First-principles data

DFT-r2SCAN run on TaC [R-3m], (01-12) surface finished: workfunction = 4.1 eV; vs lab value: TaC (Fm-3m): work function 3.8 eV
r²SCAN+rVV10 run on (210) Ba2HfNbO6 surface [Fm-3m, no. 225] finished: workfunction = 1.8 eV
phonons at Γ and the response to a field (r²SCAN+rVV10) run on Rb2Na2Sn2Sb2BrCl [P-3m1, no. 164] finished: static permittivity entered in the AMSET transport calculation = 9.6
DFT-r2SCAN run on Ti2Zn3Al3 [Pmmm, no. 47] finished: degree of cancellation of the positive thermal expansivity contribution by negative-γ phonon modes at room temperature (r2SCAN meta-GGA) = 0.00 %, fully quasi-harmonic mean linear thermal expansivity at room temperature computed with r2SCAN = 12.1 ppm/K
DFT-r2SCAN run on Y3MgC [Pm-3m, no. 221] finished: cell volume per atom = 25 Å³/atom
Boltzmann equation in r²SCAN+rVV10 run on Mo3B2S9 [P-62m, no. 189], temperature: 300 finished: direction-averaged lattice thermal conductivity κL at room temperature from dispersion-corrected r2SCAN = 30.0 W m-1 K-1, worst-direction phonon thermal conductivity kph at room temperature (Boltzmann transport, r2SCAN) = 1.17 W m-1 K-1, lattice thermal conductivity anisotropy ratio κ_max/κ_min at room temperature (BTE, r2SCAN) = 37.95, average phonon broadening relative to mode frequency at room temperature from the BTE with the r2SCAN functional = 1.11 %, Wigner coherence term as a fraction of the total lattice thermal conductivity at room temperature (r2SCAN, Boltzmann transport) = 3.78 %
isotropic Eliashberg theory in r²SCAN run on LaY2Al9 [R-3m, no. 166] finished: isotropic Eliashberg Tc = 0.1 K
DFT-r2SCAN run on Ni2GaO4 [Pmma], (120) surface (remark: may be polar) finished: surface energy per unit area = 1.4 J/m^2
r²SCAN+rVV10 run on P4S6 [P21/c] finished: formation energy per atom = -0.2 eV per atom; vs lab value: P2S3 (phase not stated): formation enthalpy -19.2 kcal/mol (298 K)
DFT-r2SCAN run on ScVCoB6 [Pmma, no. 51] finished: shear modulus μ = 212 GPa, Young modulus = 499 GPa
DFT-r2SCAN run on Zr2O3S [Pcca, no. 54] finished: cell volume per atom = 12 Å³/atom
r²SCAN, for the best-conducting or the mean polarisation run on FeCo6Ga5 [Cmmm, no. 65] (remark: above a zero of ε1 at 1.14 eV that is too damped to count) finished: lowest plasmon energy (best-conducting or mean polarization) = 18.40 eV
Boltzmann equation in r²SCAN+U run on Fe5F18 [P-31m, no. 162], temperature: 300 finished: average phonon linewidth-to-frequency ratio at room temperature from the Boltzmann transport equation with r2SCAN+U = 3.20 %, κC/(κP + κC) at room temperature (r2SCAN+U phonon BTE) = 14.94 %
DFT-HSE06 run on La2InGaO6 [P21/c] finished: calculated Eg^dir = 4.91 eV, ρ = 7.18 g/cm³, formation energy with respect to competing phases = 43 meV atom⁻¹
the Bethe-Salpeter equation (on r²SCAN's bands, from G0W0's gap) run on Rb7Na3Er4(IO3)F21 [R3] (remark: 4f levels left out) finished: calculated optical gap (first bright exciton, based on the G₀W₀ band gap) = 6.16 eV
r²SCAN, Reuss's bound at 300 K run on YTh4N5 [R-3m, no. 166] finished: r2SCAN Reuss-averaged bulk modulus at room temperature = 173.8 GPa
DFT-r2SCAN run on La3Ru2P2O4 [I4/mmm, no. 139] finished: cell volume per atom = 18 Å³/atom
DFT-r2SCAN run on Rb2YReN4 [Pc] finished: high-frequency dielectric constant ε∞ (r2SCAN) = 4.49
r²SCAN+U+rVV10 run on LiCuO2 [I4_1/amd, no. 141] finished: calculated band gap = 0.8 eV
DFT-r2SCAN run on CaBeGe [P6_3/mmc, no. 194] finished: Δω = ω(compressed) − ω0 of the highest Raman-active mode at 1% linear compression = 18.9 cm⁻¹
TASK run on Ba3Si4P6 [P21/m] finished: calculated TASK band gap indirectness (E_dir − Eg) = 0.00 eV
DFT-r2SCAN run on CoAl5Te3O18 [P42nm] finished: shear modulus μ = 145 GPa, Young modulus = 360 GPa
phonons alone in PBEsol, at 300 K, with spin-orbit coupling run on Ta2VRe2 [I4/mmm] finished: intrinsic (phonon-limited) resistivity ρe-ph at room temperature with spin-orbit coupling (SOC) = 6.03 μΩ cm, electron mean free path at room temperature including spin-orbit coupling = 25.7 nm
DFT-r2SCAN run on KNaScInO4 [R3m, no. 160] finished: shear modulus μ = 66 GPa, Young modulus = 164 GPa
r²SCAN+rVV10 run on Ni3Mo5Si6N12F12 [Pm, no. 6] (remark: the magnetic order is undecided) finished: maximum local magnetic moment = 1.70 μB, saturation magnetization = 0.00 T, energy change from FM to the most stable non-FM ordering = -44 meV per magnetic atom
r²SCAN+rVV10 run on (110) MgSnAsP surface [I2_12_12_1, no. 24] finished: surface energy per unit area = 0.8 J/m^2
r²SCAN, of the electrons alone, at long wavelengths run on CsRbHfWB2O9 [P2_1, no. 4] finished: linear birefringence = 0.018, optical refractive index = 1.620
DFT-r2SCAN run on CuHgCdInTe4 [I-4, no. 82] finished: ρ = 6.35 g/cm³, atomization energy per atom = 2.48 eV per atom
r²SCAN+rVV10 run on PbSiAsO6 [P312] finished: formation energy per atom = -1.8 eV per atom
Boltzmann equation in r²SCAN run on Na6Ni3Si34 [R-3m], temperature: 300 finished: average phonon broadening relative to mode frequency at room temperature from the BTE with the r2SCAN functional = 1.12 %, Wigner coherence term as a fraction of the total lattice thermal conductivity at room temperature (r2SCAN, Boltzmann transport) = 7.52 %
DFT-r2SCAN run on Pd2CuSn4 [R-3m, no. 166] finished: bulk modulus B0 = 93 GPa
r²SCAN+rVV10 run on K2NaAl3Sn15 [P1], temperature: 300 finished: κL,c(300 K) from DFT (r2SCAN) + phonon BTE = 0.60 W m-1 K-1